Computed values

We ran DFT (PBEsol) on Ru2PtAl3 [P4/mmm] and found that its average DOS within approximately ±0.2 eV of the Fermi level is 0.497 states/eV per atom, its G_H is 101.0 GPa, its aggregate Young's modulus Y (VRH) is 261.7 GPa, its elastic stiffness coefficient c11 is 309.1 GPa, its elastic stiffness coefficient c12 is 180.0 GPa and its elastic stiffness coefficient c13 is 146.9 GPa.
When CoPd2 [Pnma] is calculated with PET-OMat-S (machine-learned potential), the bulk modulus is 148 GPa.
We ran MACE-MPA-0 (machine-learned potential) on SrPbTeO6 [P312] and found that its average volume per atom is 16.0 Å^3/atom.
We ran HSE06+D3 on C6H16B2Cl4N2 [P-1] (+4.5% isotropic strain within the (001) plane) and found that its average volume per atom is 10.6 Å^3/atom.